Calculated properties

1. orthorhombic YbO2H2Cl (space group Pnma), 300 K: r2SCAN+rVV10 upper cut-off frequency enclosing 50% of the integrated spectral thermal conductivity κ(ω) 57 cm-1, upper cut-off frequency enclosing 90% of the integrated spectral thermal conductivity κ(ω) 156 cm-1
2. clinopyroxene CaZnGe2O6 (space group C2/c), at 300 K: r²SCAN upper cut-off frequency enclosing 50% of the integrated spectral thermal conductivity κ(ω) 63 cm-1, upper cut-off frequency enclosing 90% of the integrated spectral thermal conductivity κ(ω) 207 cm-1
3. tetragonal CoZnMg6O8 (space group P4/mmm), 300 K: r2SCAN+U upper cut-off frequency enclosing 50% of the integrated spectral thermal conductivity κ(ω) 68 cm-1, upper cut-off frequency enclosing 90% of the integrated spectral thermal conductivity κ(ω) 323 cm-1
4. Cu2Ga2TeS3 (space group C2), at 600 K: r²SCAN upper cut-off frequency enclosing 50% of the integrated spectral thermal conductivity κ(ω) 36 cm-1, upper cut-off frequency enclosing 90% of the integrated spectral thermal conductivity κ(ω) 61 cm-1
5. triclinic ordered GeSe0.75S0.25 (space group P-1), 600 K: r2SCAN+rVV10 upper cut-off frequency enclosing 50% of the integrated spectral thermal conductivity κ(ω) 43 cm-1, upper cut-off frequency enclosing 90% of the integrated spectral thermal conductivity κ(ω) 93 cm-1
6. rhombohedral Sr6YRhB6O18 (space group R-3), 300 K: r²SCAN upper cut-off frequency enclosing 50% of the integrated spectral thermal conductivity κ(ω) 53 cm-1, upper cut-off frequency enclosing 90% of the integrated spectral thermal conductivity κ(ω) 140 cm-1
7. gamma-MoC (space group P-6m2), 300 K: r²SCAN upper cut-off frequency enclosing 50% of the integrated spectral thermal conductivity κ(ω) 165 cm-1, upper cut-off frequency enclosing 90% of the integrated spectral thermal conductivity κ(ω) 243 cm-1
8. Sr2Ca2BiSbO (space group I4mm), at 300 K: r2SCAN+rVV10 upper cut-off frequency enclosing 50% of the integrated spectral thermal conductivity κ(ω) 44 cm-1, upper cut-off frequency enclosing 90% of the integrated spectral thermal conductivity κ(ω) 186 cm-1